Computed values

α-sodium vanadium trioxide, (100) biaxial strain, ε = -0.5% | PBEsol | strain energy per atom 0.196 meV per atom | mean in-plane stress σ∥ (positive = tensile) -0.281 GPa
Hg2Cd (#139) | rev-vdW-DF2 (remark: without LO-TO splitting) | maximum zone-center phonon frequency (no LO-TO splitting) 83 1/cm
ordered InGa0.5Al0.5O3 (#187) | SevenNet-0+D3(BJ) (machine-learned potential) | bulk modulus 182 GPa
CdSnO2 (#123) | PET-OMat-S (machine-learned potential) | V/N 15.1 Å3/atom
LiCuS2 (Pnnm) | PBEsol | V/N 16.0 Å3/atom
aluminium | CHGNet 0.3.0 (machine-learned potential) | bulk modulus 52 GPa [observed: bulk modulus = 70 GPa (approximate)]
ordered Ga0.5Al0.5P (#156), P3m1 ordering, 25% unlike pairs | RPBE | relative energy taking the P3m1 atomic ordering with 38% unlike-species pairs as zero -0.343 meV per atom
ScBN2 (Cm), at 12 GPa | rev-vdW-DF2 | density 3.817 g/cm3 | average nearest-neighbor distance ⟨dNN⟩ 1.672 Å | mean first-shell distance at the Sc site 2.158 Å